1. CuSeO4 in P-1, F incorporated on the O sublattice (site 2 of 4), 1 in 24: HSE calculated gap between the highest occupied and lowest unoccupied levels 2.110 eV, net spin magnetisation per cell 5 Bohr magnetons, largest on-site spin moment 0.781 Bohr magnetons
2. stannite Cu2HgGeS4 in I-42m, Bi incorporated on the S sublattice, 1 in 16: r²SCAN calculated gap between the highest occupied and lowest unoccupied levels 0.000 eV
3. SnGe4Se2Te3 in R3m, Bi substituting for Se (site 1 of 2), 1 in 8: WC calculated gap between the highest occupied and lowest unoccupied levels 0.000 eV
4. Ba-Ag-Bi compound BaAgBi in P4/nmm: vdW-DF-C09 calculated gap between the highest occupied and lowest unoccupied levels 0.000 eV
5. Ga3P2As in Cc, neutral As on the Ga site (site 2 of 3), 36-atom cell: HSE calculated gap between the highest occupied and lowest unoccupied levels 0.714 eV
6. ilmenite CdSnO3 in R-3, Cr incorporated on the Sn sublattice, 1 in 8: HSE calculated gap between the highest occupied and lowest unoccupied levels 2.406 eV, net spin magnetisation per cell 2 Bohr magnetons, largest on-site spin moment 2.057 Bohr magnetons
7. tungsten thallium silicide (W9Tl2Si16) in C2, middle pair: HSE calculated gap between the highest occupied and lowest unoccupied levels 0.000 eV
8. InAl3P2Sb2 in R3m, Sn incorporated on the Sb sublattice (next to 4 Al), 1 in 8: HSE12s calculated gap between the highest occupied and lowest unoccupied levels 0.000 eV
9. strontium ruthenium oxide (SrRu2O6) in P-31m, Se incorporated on the O sublattice, 1 in 18: PBE0 calculated gap between the highest occupied and lowest unoccupied levels 0.000 eV
10. orthorhombic SiS2, Rh incorporated on the Si sublattice, 6.25% Rh: DD-PBE0 calculated gap between the highest occupied and lowest unoccupied levels 2.103 eV, net spin magnetisation per cell 1 Bohr magnetons, largest on-site spin moment 0.515 Bohr magnetons
11. ferroelectric LiTaO3, Sc incorporated on the Ta sublattice, 1 in 14: revM11 calculated gap between the highest occupied and lowest unoccupied levels 6.016 eV, net spin magnetisation per cell 2 Bohr magnetons, largest on-site spin moment 0.532 Bohr magnetons
12. 2H-MoTe2 in P63/mmc, Ag incorporated on the Mo sublattice, 1 in 8: HSE calculated gap between the highest occupied and lowest unoccupied levels 0.000 eV
13. SnGeSi14 in F-43m, neutral Sn on the Si site (next to 3 Si and 1 Sn), 32-atom cell: r²SCAN calculated gap between the highest occupied and lowest unoccupied levels 0.163 eV
14. In8PAs6Sb in Fmm2, neutral P on the In site (next to 4 As), 32-atom cell: HSE calculated gap between the highest occupied and lowest unoccupied levels 0.165 eV, net spin magnetisation per cell 0.000 Bohr magnetons, largest on-site spin moment 0.000 Bohr magnetons
15. stannite Cu2HgSiTe4 in I-42m, Ir substituting for Cu, 1 in 8: TPSSh calculated gap between the highest occupied and lowest unoccupied levels 0.000 eV
16. cadmium mercury zinc sulfide (Cd2HgZn3S6) in P3m1, Sb incorporated on the S sublattice (next to 1 Hg and 3 Zn), 1 in 18: RS-DDH calculated gap between the highest occupied and lowest unoccupied levels 0.000 eV